DFT results

## self-diffusion along the symmetric tilt grain boundary of hcp Ru (boundary plane (10-11), tilt axis [1-210])
r²SCAN results
remark: this method missed its lab check
E_f(V_Ru): 1.97 eV
self-interstitial formation energy E_f^SIA of Ru: 5.55 eV